Crystal  Symmetry  System  Functional  Result
rubidium molybdenum sulfide Rb₄MoS₄  #215  -  DFT-LDA  largest spin moment on one atom 1.300 μB
Fe-Co-Ni compound Fe₂CoNi  #123  -  DFT (PBEsol)  largest spin moment on one atom 2.720 μB
cobalt oxide Co₅O₈  #216  -  DFT (r2SCAN)  largest spin moment on one atom 2.679 μB
chromium iron oxide CrFeO₃  #148  +2.4% [0001] uniaxial strain, lateral dimensions fixed  DFT (PBE)  largest spin moment on one atom 3.767 μB; energy relative to the unstrained cell 4.124 meV/atom; uniaxial stress, positive in tension 5.726 GPa